{"compound": "hydroxylated m-HfO₂(1̄11) surface (OH coverage: 2.3 nm⁻² terminal, 2.3 nm⁻² bridging)", "system": "band of the symmetric stretch of H bonded to Hf and Si (mixed with the antisymmetric stretch of H bonded to Hf and Si; 2 modes per cell) at the reacting site after the step O-H* + SiH3(NSi2H6) → O-SiH3* + disilazane, 1.3 nm² cell", "method": "rev-vdW-DF2", "remark": "such values missed their lab check in r2SCAN+rVV10; the product may have lower forms", "intensity-weighted ⟨ν̃_harm⟩ [cm^-1]": 1284}
{"compound": "Si(110) surface with all other sites capped by H", "system": "band of the bend of SiH bonded to three Si (the higher in wavenumber of 2 such; 2 modes per cell) at the reacting site after the step Ge2H6(g) → GeH3* + GeH3* (at two bonded surface atoms (bare Ge and bare Ge)), 1.3 nm² cell", "method": "r2SCAN+rVV10", "remark": "the product may have lower forms", "intensity-weighted ⟨ν̃_harm⟩ [cm^-1]": 653, "harmonic frequency with H replaced by D [cm^-1]": 480}
{"compound": "hydroxylated α-Al2O3(0001), with 15.3 bridging OH per nm²", "system": "band of the O-H stretch of hydrogen-bonded OH bonded to two Al and Ru (one mode per cell) at the reacting site after the step Ru(dmbd)(CO)3 → Ru(dmbd)(CO)2* + CO (dmbd = 2,3-dimethylbutadiene), 1.4 nm² cell", "method": "rev-vdW-DF2", "remark": "such values missed their lab check in r2SCAN+rVV10; the product may have lower forms", "harmonic vibrational frequency [cm^-1]": 3282}
{"compound": "Ge(100)-(2×1) surface made up of H–Ge–Ge–OH dimers with all OH groups on one side of the row", "system": "band of the rock of CH3 bonded to N (mixed with the N-C stretch of CH2 bonded to C and N; rock of CH3 bonded to C; the higher in wavenumber of 2 such; 3 modes per cell) at the reacting site after the step O-H* + Hf(NEtMe)4 → O-Hf(NEtMe)3* + HNEtMe, 1.3 nm² cell", "method": "PBEsol", "remark": "the product may have lower forms", "intensity-weighted ⟨ν̃_harm⟩ [cm^-1]": 1213}
{"compound": "(101)-oriented alpha-cristobalite SiO₂ with 4.9 Q3 Si-OH surface sites per nm²", "system": "band of the bend of OH bonded to Zn (one mode per cell) at the reacting site before the step Zn-O-H* + Hf(NMe2)4 → Zn-O-Hf(NMe2)3* + HNMe2 (earlier: ZnMe2 binds at O-H and loses Me as CH4, then H2O replaces the grafted group's Me with OH, releasing CH4), 1.6 nm² cell", "method": "PBEsol", "remark": "such values missed their lab check in r2SCAN+rVV10", "harmonic vibrational frequency [cm^-1]": 784}
{"compound": "β-Si₃N₄(0001) with 6.0 NH₂/nm² and 6.0 NH/nm²", "system": "band of the Si-N stretch of NH2 bonded to Hf and Si (the higher in wavenumber of 2 such; one mode per cell) at the reacting site before the step N-HfCl2(NH2)* + NH3 → N-HfCl(NH2)2* + HCl (earlier: HfCl4 binds at N-H and loses Cl as HCl, then NH3 replaces the grafted group's Cl with NH2, releasing HCl), 1.5 nm² cell", "method": "r2SCAN+rVV10", "remark": "such values missed their lab check in r2SCAN+rVV10", "harmonic vibrational frequency [cm^-1]": 843}
{"compound": "CuAu-I ordered As₂GaIn", "space_group": "P4̄m2, No. 115", "system": "vacancy–Be defect pair (V_As–Be_Ga), In and Ga in alternate (001) planes (the real alloy is mostly random), charge +2, Cs symmetry, local vibrational mode: the highest of 3, mainly a stretch of As-Be", "method": "PBEsol at r2SCAN's lattice", "harmonic mode frequency ω (64-site supercell, Brillouin zone sampled at one point) [cm^-1]": 533}
{"compound": "wurtzite GaN", "system": "vacancy–P defect pair (V_N–P_N), charge +3, Cs symmetry, local vibrational mode: the 2nd highest of 3, in a phonon gap", "method": "r2SCAN", "remark": "its lab check passed, but had no case like this", "harmonic frequency [cm^-1]": 430}
{"compound": "clean (110) surface of molybdenum", "system": "band of the C-H stretch of CH3 bonded to N (the lower in wavenumber of 2 such; 2 modes per cell) at the reacting site before the step NMe2* → NMe* + CH3* (earlier: NMe2 is adsorbed alone), 1.1 nm² cell", "method": "PBEsol", "remark": "such values missed their lab check in r2SCAN+rVV10", "intensity-weighted ⟨ν̃_harm⟩ [cm^-1]": 2746}
{"compound": "clean (0001) surface of ruthenium", "system": "band of the symmetric Ru-O stretch of O bonded to C and three Ru (mixed with the motion of the slab's own bonds; skeletal bend at Ru bonded to O and 9 Ru; one mode per cell) at the reacting site before the step OMe* → O* + CH3* (earlier: OMe is adsorbed alone), 1.0 nm² cell", "method": "rev-vdW-DF2", "remark": "such values missed their lab check in r2SCAN+rVV10", "harmonic vibrational frequency [cm^-1]": 328}
{"compound": "amorphous InGaZnO4 with 6.9 OH per nm²", "system": "band of the antisymmetric Si-O stretch of O bonded to Ga and Si (mixed with the Ga-O stretch of O bonded to Ga and Si; one mode per cell) at the reacting site after the step O-H* + O-SiH2(NHtBu)* → (O)2SiH2* + tBuNH2 (earlier: SiH2(NHtBu)2 binds at O-H and loses NHtBu as tBuNH2), 1.2 nm² cell", "method": "rev-vdW-DF2", "remark": "such values missed their lab check in r2SCAN+rVV10; one small patch, and a learned potential made the glass; the product may have lower forms", "harmonic vibrational frequency [cm^-1]": 940}
{"compound": "c-AsB", "system": "C-on-As substitution, charge -1, Td symmetry, local vibrational mode: the 3rd highest of 4, mostly of atoms other than the defect's C, degenerate, in a phonon gap", "method": "RPBE at r2SCAN's lattice", "remark": "its lab check passed, but had no case like this", "harmonic mode frequency ω (64-site supercell, Brillouin zone sampled at one point) [cm^-1]": 569}
{"compound": "2H-Se₂W", "system": "vacancy–Cl defect pair (V_Se–Cl_Se), 2H polytype, at the measured lattice, charge 0, C1 symmetry, local vibrational mode: the only one", "method": "PBEsol", "remark": "may lie within the host's longitudinal optical band", "harmonic frequency [cm^-1]": 317}
{"compound": "Ir(111), with a quarter layer of O in fcc hollows (2×2)", "system": "band of the skeletal bend at CH bonded to two C and Ru (mixed with the antisymmetric Ru-C stretch of CH bonded to two C and Ru; the 3rd highest in wavenumber of 3 such; 2 modes per cell) at the reacting site after the step Ru(EtCp)2 → C14H17Ru* + H* (Ru(EtCp)2 dissociates at a C-H bond of an ethyl's CH3), 1.0 nm² cell", "method": "rev-vdW-DF2", "remark": "such values missed their lab check in r2SCAN+rVV10; the product may have lower forms", "intensity-weighted ⟨ν̃_harm⟩ [cm^-1]": 575}
{"compound": "hydroxylated (0001) face of La₂O₃ in the hexagonal phase with an areal density of 10.0 OH per nm²", "system": "band of the bend of OH bonded to three La (the 4th highest in wavenumber of 4 such; one mode per cell) at the reacting site after the step O-H* + O-HfCl3* → (O)2HfCl2* + HCl (earlier: HfCl4 binds at O-H and loses Cl as HCl), 1.2 nm² cell", "method": "rev-vdW-DF2", "remark": "such values missed their lab check in r2SCAN+rVV10; one of several forms of this termination; the product may have lower forms; less sure, as it couples to atoms that were held", "harmonic vibrational frequency [cm^-1]": 444}
{"compound": "4H-SiC", "space_group": "P63mc", "system": "vanadium (V, which isn't a vacancy) on Si's site next to interstitial C, 4H polytype, charge +2, Cs symmetry, local vibrational mode: the 3rd highest of 3 found about its light atoms, mostly of atoms other than the defect's C, in a phonon gap", "method": "PBEsol at r2SCAN's lattice", "remark": "its lab check passed, but had no case like this; further local modes may be missing", "harmonic frequency [cm^-1]": 636}